[DFT-PBEsol] Fe1 Mn3 Ni4 (P4/mmm): mean density of states in a window of roughly ±0.2 eV centred on EF = 0.788 states/eV per atom, near-EF spin polarization = -48.38 %, maximum spin magnetic moment on a single atom = 3.405 μ_B
[DFT-r2SCAN] ordered Si0.5Ge0.5 (I-4m2): mean density of states in a window of roughly ±0.2 eV centred on EF = 0.339 states/eV per atom, ⟨vF⟩ = 13.73 10⁵ m/s
[WC] As2 Cl2 Na3 Sb1 (Fmm2), at 1.5 GPa: mean density of states in a window of roughly ±0.2 eV centred on EF = 0.371 states/eV per atom
[DFT-PBE] C1 N1 Nb2 (P4/mmm), strained +1.5% in shear between [110] and [001] (remark: doubtful: the differences between the cells may be largely numerical noise or rounding): mean density of states in a window of roughly ±0.2 eV centred on EF = 0.448 states/eV per atom
[DFT-r2SCAN] InBaH3 (Pm-3m): mean density of states in a window of roughly ±0.2 eV centred on EF = 0.353 states/eV per atom
[DFT (LDA)] SbTaS4 (P-6m2): mean density of states in a window of roughly ±0.2 eV centred on EF = 0.634 states/eV per atom, Voigt–Reuss–Hill shear modulus = 20.76 GPa, E_VRH = 55.67 GPa, elastic constant C11 = 165.9 GPa, elastic constant C12 = 53.56 GPa, elastic constant C13 = 26.30 GPa
[BLYP] Nb2CrSe4 (C2/m), +2% uniaxial strain along [100], other dimensions held (remark: doubtful): mean density of states in a window of roughly ±0.2 eV centred on EF = 1.068 states/eV per atom, strain energy = 2.906 meV atom⁻¹, uniaxial tensile stress (negative in compression) = 2.197 GPa
[DFT-r2SCAN] Ru1 Ta1 (R-3m): mean density of states in a window of roughly ±0.2 eV centred on EF = 0.980 states/eV per atom, ⟨vF⟩ = 5.008 10⁵ m/s, total-energy difference E − E_P4/mmm = 313.9 meV atom⁻¹
[DFT-PBEsol] Cd1 La1 Li1 Sb2 (Pmmm): mean density of states in a window of roughly ±0.2 eV centred on EF = 0.370 states/eV per atom, Voigt–Reuss–Hill shear modulus = 26.89 GPa, E_VRH = 68.96 GPa, Hill-averaged Poisson ratio = 0.282, longitudinal sound speed in the polycrystalline material = 3.665 km s⁻¹, S-wave velocity of the polycrystalline material = 2.018 km s⁻¹
[DFT-PBEsol] Co2 Ni1 (Cm), uniaxial [001] strain of +1%: mean density of states in a window of roughly ±0.2 eV centred on EF = 0.944 states/eV per atom, near-EF spin polarization = -68.45 %, maximum spin magnetic moment on a single atom = 1.626 μ_B, strain energy = 0.824 meV atom⁻¹, uniaxial tensile stress (negative in compression) = 2.699 GPa
[revTPSS] RhCuAl (P3m1), at 9 GPa: mean density of states in a window of roughly ±0.2 eV centred on EF = 0.431 states/eV per atom, ⟨vF⟩ = 5.802 10⁵ m/s
[DFT-PBE] CdGeNBi (P3m1): mean density of states in a window of roughly ±0.2 eV centred on EF = 0.176 states/eV per atom, ⟨vF⟩ = 3.530 10⁵ m/s
[DFT (LDA)] ordered Zr0.25Ti0.75Si (Pm), uniaxial [100] strain of -3.6%: mean density of states in a window of roughly ±0.2 eV centred on EF = 0.278 states/eV per atom, strain energy = 18.25 meV atom⁻¹, uniaxial tensile stress (negative in compression) = -10.84 GPa
[LDA (VWN)] Cu1 Li1 O2 (P3m1): mean density of states in a window of roughly ±0.2 eV centred on EF = 1.090 states/eV per atom, ⟨vF⟩ = 1.273 10⁵ m/s
[LDA+U] Co1 F3 (R-3c): mean density of states in a window of roughly ±0.2 eV centred on EF = 0.673 states/eV per atom, near-EF spin polarization = -97.77 %, maximum spin magnetic moment on a single atom = 3.232 μ_B [experiment: ordered moment 4.4 μB (rhombohedral VF3 type, for Co, neutron diffraction)]
[DFT-PBEsol] Fe4PtPdNi2 (Pmm2), -3% biaxial strain in the (100) plane: mean density of states in a window of roughly ±0.2 eV centred on EF = 0.822 states/eV per atom, near-EF spin polarization = -47.81 %, maximum spin magnetic moment on a single atom = 2.784 μ_B, strain energy = 18.56 meV atom⁻¹, mean biaxial stress (tension positive) = -8.277 GPa
[DFT-PBEsol] Ru4SiGe3 (Pm), at 6 GPa: mean density of states in a window of roughly ±0.2 eV centred on EF = 0.688 states/eV per atom
[DFT-PBEsol] HfN (P63/mmc), started as P63/mmc: mean density of states in a window of roughly ±0.2 eV centred on EF = 0.238 states/eV per atom, ⟨vF⟩ = 7.359 10⁵ m/s
[DFT-r2SCAN] Cd1 Pb3 Te4 (Pm-3m), +0.8% isotropic strain within the (001) plane (remark: doubtful: the k-mesh, or the interpolation on it, may be too coarse): mean density of states in a window of roughly ±0.2 eV centred on EF = 0.059 states/eV per atom
[DFT-PBEsol] Ca1 Cu1 O1 S1 (Pmmm), at 15 GPa (remark: doubtful): mean density of states in a window of roughly ±0.2 eV centred on EF = 0.232 states/eV per atom
[AM05] Co1 Ir1 Ta1 (Imma): mean density of states in a window of roughly ±0.2 eV centred on EF = 1.282 states/eV per atom, near-EF spin polarization = -17.07 %, maximum spin magnetic moment on a single atom = 0.618 μ_B
[DFT-PBE] Au4 Ru1 (R-3m), (0001) biaxial strain, ε∥ = +1.5%, ε⊥ = 0: mean density of states in a window of roughly ±0.2 eV centred on EF = 0.643 states/eV per atom, near-EF spin polarization = -6.96 %, maximum spin magnetic moment on a single atom = 1.082 μ_B, mean biaxial stress (tension positive) = 4.837 GPa
[DFT-PBE] Ca1 S3 (Pmm2) (remark: doubtful): mean density of states in a window of roughly ±0.2 eV centred on EF = 0.159 states/eV per atom, ⟨vF⟩ = 13.71 10⁵ m/s
[DFT-PBE] HgZnS2 (R-3m), on the lattice of CdZnS2: mean density of states in a window of roughly ±0.2 eV centred on EF = 0.284 states/eV per atom, ⟨vF⟩ = 4.211 10⁵ m/s
[DFT (LDA)] Ga2NP (P-3m1): mean density of states in a window of roughly ±0.2 eV centred on EF = 0.334 states/eV per atom, ⟨vF⟩ = 8.923 10⁵ m/s
[DFT (LDA)] As2 I2 Sb1 Ta1 (P3m1), at 4 GPa: mean density of states in a window of roughly ±0.2 eV centred on EF = 0.739 states/eV per atom
[DFT-PBEsol] MnP-type WP (Pnma), at 6 GPa: mean density of states in a window of roughly ±0.2 eV centred on EF = 0.404 states/eV per atom
[LDA (VWN)] Au1 F1 (I4/mmm): mean density of states in a window of roughly ±0.2 eV centred on EF = 1.001 states/eV per atom, ⟨vF⟩ = 2.036 10⁵ m/s
[DFT-PBEsol] hexagonal Ni2In (P63/mmc), at 2 GPa: mean density of states in a window of roughly ±0.2 eV centred on EF = 0.671 states/eV per atom
[r2SCAN+rVV10] Nb1 S4 Ti1 (P-6m2): mean density of states in a window of roughly ±0.2 eV centred on EF = 0.470 states/eV per atom
[DFT-r2SCAN] C4 Ge1 Pb5 (P3m1), at 3 GPa: mean density of states in a window of roughly ±0.2 eV centred on EF = 0.216 states/eV per atom
[DFT-PBEsol] NbHfO4 (Cmmm): mean density of states in a window of roughly ±0.2 eV centred on EF = 0.487 states/eV per atom